Computed values

LuSi (space group Cmcm) by RPBE + defect scattering theory (remark: not checked against measurements; this defect holds the excess only above a site fraction of about 4e-10 at 400 °C) → residual resistivity per at.% excess Si (dilute limit, off-center Si on the Lu site as the compensating defect) 41.8 micro-ohm cm
gaseous Mn(EtCp)2, name: bis(ethylcyclopentadienyl)manganese by ωB97M-V without VV10//ωB97X-D3(BJ) (remark: not checked against measurements; a ground state's spin is unsure) → mean static electronic polarizability volume α′ 25.4 Å³
amorphous HfO2 on amorphous Al2O3, Hf atom (bonded to 5 O at 2.03 to 2.31 Å; 2.1 Å from the defect's centre; 2.8 Å into the amorphous HfO2 from the interface) at an O vacancy (charge -1; spin moment 1 μB; 1.7 Å into the amorphous HfO2 from the interface) in a stack by PBEsol ΔSCF on HSE06 geometries (remark: atoms' shifts narrowly missed their lab check; one small model of the interface; the mean of any spin-split line; includes a wider rearrangement of the stack; the frozen core made Hf's shifts 21% too large in test molecules) → Hf 4f core-level shift (CLS) referenced to the same atom in the defect-free cell -1.30 eV
Al-doped, O-deficient Pca2_1 HfO2 with Al on 6.25% of cation sites and O vacancies on 1.56% (charge-compensating) plus 1.56% (uncompensated) of the O sites, cell relaxed to zero stress, single Hf30Al2O62 SQS, lowest-energy polarization inversion path found with no imposed uniformity, 32 f.u. by r2SCAN+rVV10 (remark: the saddle is unconfirmed) → volume per cation at the transition state 32.85 Å³, theoretical band gap (at the transition state) 1.79 eV
zinc-blende CdS (space group F-43m), substitutional W on the Cd site by DD-RSH-CAM (remark: spin-orbit coupling matters here, and is left out; less sure for a partly filled d or f shell; a charge may not be stable) → (3+/4+) thermodynamic transition level above the valence band edge 0.25 eV, (3+/4+) thermodynamic transition level below the conduction band edge 2.43 eV, (2+/3+) thermodynamic transition level above the valence band edge 0.46 eV, (2+/3+) thermodynamic transition level below the conduction band edge 2.22 eV
the gas-phase dissociation PtO(OH)2 → PtO(OH) + OH by B2GP-PLYP-D3(BJ)//ωB97X-D3(BJ) (remark: not checked against measurements; spin-contaminated) → bond dissociation energy at 0 K 2.65 eV
the Σ13 (320)[001] symmetric tilt grain boundary in fcc Al by RPBE (remark: the same calculation in r2SCAN missed its lab check) → grain boundary formation energy 0.437 J m-2
amorphous Al2O3 with 7.2 F per nm², C atom (bonded to O and 2 C; one of 2 alike) of intact adsorbed acetylacetone (enol), coverage 0.90 per nm² by HSE06 ΔSCF on r2SCAN+rVV10 geometries (remark: its lab check passed, but had no case like this; one small patch, and a learned potential made the glass; the surface is metastable, as it has a lower form; less sure, as electrons probably drifted into a level that the hole pulls down) → C 1s core-electron binding energy (CEBE) from the adsorbate-free substrate's vacuum level on a scale anchored to one measured line 294.18 eV